DFT results

Calculations on MnNa<sub>2</sub>K<sub>4</sub>Cl<sub>8</sub> in No. 139 with PBE+rVV10L+U yield a largest on-site spin moment of 4.622 μB.
With SevenNet-l3i5 (machine-learned potential), we obtain for SrHfO3 in Pnma a V/N of 14 Å3/atom.
Calculations on Cd<sub>In</sub> in InSb (substitution level 1/16) with PBE+D3(BJ) (remark: doubtful: it includes the strain energy of another functional's geometry) yield a substitutional energy of 0.6 eV.
Calculations on the (11-20) surface of CdSnSeTe in R3m (4.3 Å film) with PBEsol yield an ionization energy of 5.1 eV.